Crystal	System	Method	Remark	Mean O-Cu ICOHP (added O bonded to 4 Cu) [eV]	Mean O-Cu bond order ICOBI (added O bonded to 4 Cu)
O/Cu(110) with 8.4 O atoms nm⁻² adsorbed on the originally clean surface	surface unit cell of 0.72 nm²	r2SCAN+rVV10	a rebuilt layer, which a real surface needn't reach; from a provisional projection	-2.31	0.29